DFT results

At the r2SCAN+U level, Y<sub>2</sub>CoRhO<sub>6</sub> (P2<sub>1</sub>/c) shows an electron density-of-states effective mass of 4.6 m₀, an effective density of states for electrons at room temperature of 2.5e+20 cm⁻³, a ΔE to next CB of 0.00 eV, a hole effective mass m<sub>p</sub>* of 3.7 m₀, a hole DOS mass m<sub>dh</sub> of 8.5 m₀ and an effective density of states for holes at room temperature of 6.2e+20 cm⁻³.
At the r²SCAN level, ordered Hf<sub>0.5</sub>Zr<sub>0.5</sub>O<sub>2</sub> (P2<sub>1</sub>) shows a ⟨q<sub>Bader</sub>⟩(Hf) of 2.74 e, a ⟨q<sub>Bader</sub>⟩(Zr) of 2.69 e and a ⟨q<sub>Bader</sub>⟩(O) of -1.36 e.
According to r2SCAN shifted to the HSE06 gap, orthorhombic Hf2CoCaN4 (#63) has a refractive index n<sub>a</sub> at 589 nm of 3.27, an index of refraction for b-polarized light (589 nm) of 3.04 and a RI at 589 nm (along c) of 2.77.
According to r²SCAN, Sc2MnSi (Amm2) has a ⟨q<sub>Bader</sub>⟩(Sc) of 1.41 e, a ⟨q<sub>Bader</sub>⟩(Mn) of -1.03 e and a ⟨q<sub>Bader</sub>⟩(Si) of -1.80 e.
According to r2SCAN shifted to the HSE06 gap, disodium cyanamide (Na<sub>2</sub>CN<sub>2</sub>) (C2/m) has a lowest photon energy with direct absorption coefficient α<sub>dir</sub> ≥ 1 μm⁻¹ of 5.21 eV, a calculated excess of the optical onset over the energy gap of 0.69 eV, a lowest photon energy with direct absorption coefficient α<sub>dir</sub> ≥ 10 μm⁻¹ of 6.55 eV, a direct absorption coefficient at 589 nm of 0.00 per μm and a maximum theoretical PV efficiency for a 0.5-micrometer-thick absorber (direct absorption only) of 0.0 %.
According to r²SCAN, ZrTiSb (P4/nmm) has an ω<sub>p</sub> of 2.26 eV, an rms Fermi velocity ⟨v_F²⟩^(1/2) of 2.78 ×10⁵ m/s, an electrical resistivity times electron MFP of 30.4 ×10⁻¹⁶ Ω m², a lowest plasma frequency ω<sub>p</sub> of 2.16 eV, a maximum Drude plasma frequency of 2.30 eV and a resistivity × MFP along the best axis of 28.7 ×10⁻¹⁶ Ω m².
At the r²SCAN level, MgZr<sub>2</sub>Ni (P4mm) shows a DOS at the Fermi level of 0.68 per eV per atom.
According to r²SCAN, LaScP (P4/nmm) has an ω<sub>p</sub> of 2.16 eV, an rms Fermi velocity ⟨v_F²⟩^(1/2) of 3.35 ×10⁵ m/s, an electrical resistivity times electron MFP of 38.8 ×10⁻¹⁶ Ω m², a lowest plasma frequency ω<sub>p</sub> of 1.89 eV, a maximum Drude plasma frequency of 2.28 eV and a resistivity × MFP along the best axis of 35.0 ×10⁻¹⁶ Ω m².